tetragonal TaFe2Rh intermetallic [I4/mmm]; MACE-MPA-0 (machine-learned potential); E_form -0.16 eV/atom
LaCoP [I41md]; DFT-r2SCAN (remark: doubtful: a missing or small moment may come from starting with too little spin, or none); mass per unit volume 6.734 g/cc; ⟨d_NN⟩ 2.524 Å; cell parameter a 4.075 Å; c lattice constant 13.59 Å; mean distance d_avg of the 3 nearest atoms from the Co site 2.310 Å
monoclinic Y4GaSi3 (yttrium gallium silicide) [Cm]; MACE-MPA-0 (machine-learned potential); E_form -0.82 eV/atom
tetragonal Cs2HgGeSe4 [I-4]; HLE17; conduction-band effective mass 0.60 mₑ
cubic CuBC4N4 [P-43m], -2.4% isotropic strain within the (001) plane; DFT-HSE06; theoretical E_g (direct) 4.932 eV
orthorhombic MoNbNi intermetallic [Ima2]; DFT-HSE06 (remark: doubtful: it includes the strain energy of another functional's geometry); E_form 0.04 eV/atom
orthorhombic CaPdAg intermetallic [Imma]; r²SCAN+rVV10+SOC; density of states N(E) averaged over approximately E_F ± 0.2 eV 0.315 states/eV per atom
tetragonal Ag2HgSnSe4 (silver mercury tin selenide) [I-42m]; PET-OMAD-S+D3(BJ) (machine-learned potential); E_form -0.12 eV/atom
orthorhombic BaZrS3 (barium zirconium sulfide) [Cmmm]; DFT-HSE06; E_form -2.00 eV/atom
tetragonal Mg2PbSiSb4 [I-4], -1.6% isotropic strain within the (001) plane; optB88-vdW; total energy per atom referenced to zero strain 2.498 meV per atom; direction-averaged in-plane stress σ_ip (positive for tension) -0.743 GPa
cubic FrNbN2 (francium niobium nitride) [Fd-3m]; LDA+SOC; E_form -0.98 eV/atom
Cr3C [Immm]; DFT-r2SCAN; mass per unit volume 6.859 g/cc; ⟨d_NN⟩ 1.927 Å; cell parameter a 2.681 Å; cell length b 3.931 Å; c lattice constant 7.720 Å; mean distance d_avg of the 2 nearest atoms from the Cr site 1.931 Å
hexagonal BaCaS2 (barium calcium sulfide) [P6_3/mmc]; N12; cell volume per atom 26.5 A^3/atom
orthorhombic W2CuRh intermetallic [Pmm2]; PET-OMat-S (machine-learned potential); cell volume per atom 14.6 A^3/atom
tetragonal TiSi3C4 [P-4m2]; GFN1-xTB (tight binding); elastic stiffness coefficient c13 133.3 GPa; elastic stiffness coefficient c33 259.1 GPa; elastic stiffness coefficient c44 83.73 GPa; VRH Poisson's ratio 0.299; polycrystalline longitudinal elastic wave velocity v_l 9.512 km/s; polycrystalline shear wave velocity 5.090 km/s
tetragonal W2Nb2Ge3Si5 [P4mm]; SevenNet-l3i5 (machine-learned potential); G_Hill 88.42 GPa; isotropic Young's modulus in the Voigt–Reuss–Hill (VRH) scheme 231.1 GPa; elastic stiffness coefficient c11 347.7 GPa; elastic stiffness coefficient c12 150.7 GPa; elastic stiffness coefficient c13 97.43 GPa; elastic stiffness coefficient c33 407.3 GPa